Computed values

GdMn2Si2 [I4/mmm], (001) plane strained biaxially by +0.8% by DFT-PBEsol -> strain normal to the (001) plane -0.683 %
Pb4HgTe5 [I4/mmm], (001) plane strained biaxially by -1% by DFT-r2SCAN -> strain normal to the (001) plane 0.343 %
FeRh3Al2 [P4/mmm], (001) plane strained biaxially by -1.6% by DFT-PBEsol -> strain normal to the (001) plane 1.860 %
SrCaF4 [P4/mmm], -2% biaxial strain in the (001) plane by DFT-HSE06 -> strain normal to the (001) plane 1.245 %
Ba3In2O6 [I4/mmm], -0.8% biaxial strain in the (001) plane by DFT-r2SCAN -> strain normal to the (001) plane 0.600 %
zircon scandium vanadate, (001) plane strained biaxially by +3% by DFT-HSE06 -> strain normal to the (001) plane -1.823 %
Sr3In2O6 [I4/mmm], (001) plane strained biaxially by +0.75% by DFT-r2SCAN -> strain normal to the (001) plane -0.502 %
CuPN2 [I-42d], (001) plane strained biaxially by +2.4% by DFT-HSE06 -> strain normal to the (001) plane -2.452 %